Simulation summary

When La3ScAs4Te4 in Pm is calculated with DFT (r2SCAN), the volume is 27.3 Å³/atom.
When a neutral Se-on-Te antisite (site 1 of 3) in Cd6S2SeTe3 in P3m1 (36-atom cell, from the pure elements) is calculated with SevenNet-l3i5 (machine-learned potential), the formation enthalpy is -0.39 eV.